{"compound": "Te2GeO6", "space_group": "No. 14", "system": "(010) surface plane, t_film = 10.3 Å", "method": "PBEsol", "specific surface energy [J/m^2]": 0.78}
{"compound": "tantalum niobium vanadium selenide (TaNbV2Se10)", "space_group": "No. 8", "method": "LDA", "remark": "doubtful: the gap is so narrow that the bands may be inverted", "electron effective mass [m_0]": 1.52}
{"compound": "Mo4SOSe3Te3", "space_group": "No. 6", "method": "r2SCAN", "calculated band-gap energy [eV]": 0.00}
{"compound": "Hg2ZnSTe2", "space_group": "Imm2", "system": "(010) surface, 8.8 Å film", "method": "RPBE", "remark": "doubtful: it includes the strain energy of another functional's geometry", "specific surface energy [J/m^2]": 0.01}
{"compound": "CSi7", "space_group": "Amm2", "system": "neutral O interstitial, 32-atom cell", "method": "r2SCAN", "near-Fermi-level density of states (DOS, window half-width ≈ 0.4 eV) [states/eV per atom]": 0.073}
{"compound": "layered hexagonal AlN", "method": "PBE", "lattice parameter a [Å]": 3.316, "c [Å]": 4.200, "mass density [g cm⁻³]": 3.405, "⟨dNN⟩ [Å]": 1.914, "closest atom–atom distance [Å]": 1.914, "measured": "AlN (hexagonal, P63mc): density 3.255 g/cm³ (298 K)"}
{"compound": "GeSi3", "space_group": "No. 10", "system": "P_Si (next to 1 Ge and 3 Si), 1 in every 24 substituted", "method": "PBEsol", "calculated width of the largest electronic gap close to EF [eV]": 0.342, "calculated energy of the lowest unoccupied state relative to the highest occupied state [eV]": 0.000}
{"compound": "InAlBi2 intermetallic", "space_group": "No. 38", "system": "(010) surface plane, t_film = 9.1 Å", "method": "PBEsol", "WF [eV]": 4.34}
{"compound": "Pt2Ti2GeSi", "space_group": "No. 160", "system": "(11-20) surface plane, t_film = 10.4 Å", "method": "PBEsol", "specific surface energy [J/m^2]": 2.23}
{"compound": "PdPtGe", "space_group": "Cm", "system": "As substituting for Ge (next to 4 Pd and 5 Pt), 1 in 9", "method": "optB88-vdW", "energy of substitution [eV]": 0.62}
{"compound": "orthorhombic As", "system": "two-dimensional (2D) nanosheet, layer count 3", "method": "LDA", "EA [eV]": 4.41}
{"compound": "Na2PS3", "space_group": "No. 12", "system": "(110) surface plane, t_film = 11.1 Å", "method": "LDA", "remark": "doubtful: it includes the strain energy of another functional's geometry", "specific surface energy [J/m^2]": 0.28}
{"compound": "ZrSiO4", "space_group": "P2", "method": "PBE", "mass density [g cm⁻³]": 2.708, "⟨dNN⟩ [Å]": 1.727, "lattice parameter a [Å]": 6.125, "b [Å]": 5.632, "c [Å]": 9.775, "lattice parameter β (conventional cell) [degrees]": 90.50, "measured": "ZrSiO4 (zircon, I41/amd): density 4.6 g/cm³ (natural zircon sand grains)"}
{"compound": "MgZnGe2O6", "space_group": "R3", "method": "rigid-ion Morse (force field)", "volume per atom [Å^3/atom]": 9.8}
{"compound": "titanium nickel silicide (TiNiSi2)", "system": "film with its surfaces parallel to the (001) planes, slab thickness of about 10 Å, indexed in the ordered cell, Ti atoms nearest the surface replaced with Zr", "method": "PBEsol", "WF [eV]": 3.09}
{"compound": "hafnium zirconium carbide (HfZrC2)", "space_group": "No. 123", "system": "(110) surface plane, t_film = 7.0 Å", "method": "PBEsol", "near-Fermi-level density of states (DOS, window half-width ≈ 0.2 eV) [states/eV per atom]": 0.184}
{"compound": "TiHfSrBaO6", "space_group": "No. 47", "method": "PBEsol+U", "calculated band-gap energy [eV]": 2.64}
{"compound": "NiFe intermetallic", "space_group": "No. 129", "system": "(100) surface plane, t_film = 5.0 Å", "method": "PBE", "WF [eV]": 4.32}
{"compound": "magnesium zinc oxide (Mg3ZnO4)", "space_group": "No. 221", "system": "neutral Vac_Mg, 32-atom supercell, referenced to the pure elements", "method": "PBEsol", "formation energy E_f [eV]": 7.62}
{"compound": "Fe3Co2Al intermetallic", "space_group": "No. 123", "system": "(110) surface plane, t_film = 7.9 Å", "method": "r2SCAN", "WF [eV]": 4.77}
{"compound": "SnGe3", "space_group": "P3m1", "system": "(11-20) surface, 4.2 Å film, hydrogen-capped", "method": "PBE", "z_max − z_min of the non-H nuclei in the slab [Å]": 2.164, "minimum interatomic distance excluding H atoms [Å]": 2.455}
{"compound": "gallium aluminum arsenide (GaAlAs2)", "space_group": "No. 10", "system": "Ge_As (next to 1 Al, 1 As and 2 Ga), 1 in every 16 substituted", "method": "r2SCAN", "energy of substitution [eV]": 1.13}
{"compound": "TiAl intermetallic", "space_group": "No. 12", "system": "(001) surface plane, t_film = 4.3 Å", "method": "EAM (force field)", "specific surface energy [J/m^2]": 1.23}
{"compound": "ruthenium tungsten oxide (RuWO5)", "space_group": "No. 38", "system": "N_O (next to 2 W), doped with 20% nitrogen, biaxially strained by +0.75% in the ordered crystal's own (100) plane", "method": "PBEsol", "lattice parameter a [Å]": 3.730, "b [Å]": 3.933, "c [Å]": 12.37, "mean dopant-site bond length (CN = 2) [Å]": 1.883, "change in average atomic volume [%]": 0.152}